Calculated properties

Compound & Space group & Case & Functional & Remark & Result \\
\hline
ordered SrHf$_{0.5}$Ti$_{0.5}$O$_3$ & Amm2, no. 38 & +1% isotropic strain within the (001) plane & LDA & - & hole mass (harmonic mean over directions) 1.647 m_e \\
W3MoO12 & Amm2 & -3% uniaxial strain along [100] & GGA-PBEsol & doubtful & hole mass (harmonic mean over directions) 1.586 m_e; energy relative to the unstrained cell 8.815 meV/atom \\
InSc$_2$YN$_4$ & I4/mmm, no. 139 & - & r²SCAN & doubtful & hole mass (harmonic mean over directions) 0.539 m_e \\
Zn$_2$Na$_2$CSe & P4mm, no. 99 & - & WC & - & hole mass (harmonic mean over directions) 0.763 m_e \\
ordered Mg$_{0.5}$Cd$_{0.5}$S$_{0.5}$Se$_{0.5}$ & P3m1, no. 156 & uniaxial strain ∥ [11-20]: +1.2% & PBEsol+D3(BJ) & - & hole mass (harmonic mean over directions) 0.475 m_e \\
Sn$_2$KCl$_5$ & I4/mcm, no. 140 & at p = 1 GPa & GGA-PBE & - & hole mass (harmonic mean over directions) 1.432 m_e \\
AlGa$_2$N$_3$ & P3m1, no. 156 & -0.5% isotropic strain within the (0001) plane & GGA-PBEsol & - & hole mass (harmonic mean over directions) 0.600 m_e; energy relative to the unstrained cell 0.813 meV/atom; mean in-plane stress, positive in tension -2.238 GPa \\
AsAl$_2$BN$_4$ & Pm, no. 6 & -0.75% isotropic strain within the (001) plane & GGA-PBE & - & hole mass (harmonic mean over directions) 1.305 m_e; energy relative to the unstrained cell 1.587 meV/atom; mean in-plane stress, positive in tension -3.354 GPa \\
Mo2S3Se & Pmm2 & +2.4% biaxial strain in the (010) plane & GFN1-xTB (tight binding) & doubtful: it relaxed to a cell whose proportions differ from the given one's by over 8% & hole mass (harmonic mean over directions) 1.294 m_e; energy relative to the unstrained cell 11.39 meV/atom; mean in-plane stress, positive in tension 3.957 GPa \\
Zn$_2$MgO$_3$ & P3m1, no. 156 & - & r²SCAN & - & hole mass (harmonic mean over directions) 0.946 m_e \\
Al$_2$GaN$_2$P & P2$_1$, no. 4 & +3% strain along the [100] axis, no transverse cell relaxation & GGA-PBE & - & hole mass (harmonic mean over directions) 0.464 m_e; energy relative to the unstrained cell 9.572 meV/atom; uniaxial stress, positive in tension 7.461 GPa \\
Sc4AlBN6 & P3m1 & - & r²SCAN & - & hole mass (harmonic mean over directions) 4.692 m_e \\
Al2ScN3 & P3m1 & +4.5% uniaxial strain along [1-100], other dimensions held & GGA-PBEsol & - & hole mass (harmonic mean over directions) 2.603 m_e; energy relative to the unstrained cell 21.02 meV/atom; uniaxial stress, positive in tension 12.54 GPa \\
ordered In$_{0.5}$Al$_{0.5}$Sb & R3m, no. 160 & +1.5% (0001) biaxial strain, out-of-plane dimension fixed & SCAN & - & hole mass (harmonic mean over directions) 0.068 m_e; energy relative to the unstrained cell 4.778 meV/atom; mean in-plane stress, positive in tension 1.711 GPa \\
ordered K$_{0.5}$Rb$_{0.5}$CdF$_3$ & Fm-3m, no. 225 & - & GGA-PBEsol & doubtful & hole mass (harmonic mean over directions) 0.920 m_e \\
GaAlO3 & P21 & +0.75% uniaxial strain along [100] & GGA-PBE & doubtful & hole mass (harmonic mean over directions) 4.029 m_e \\